First-principles data

compound & space group & method & result \\
\hline
skutterudite YOs$_4$P$_{12}$ & - & r2SCAN+rVV10 & mean atomic volume 15 Å³ per atom \\
KVTe$_2$ & #164 & PBE & mean atomic volume 30 Å³ per atom \\
LiScSi & #189 & r2SCAN & K$_0$ 72 GPa \\
sodium metasilicate (Na$_2$SiO$_3$) & #36 & an optimally tuned hybrid & computed E$_{gap}$ 8.0 eV \\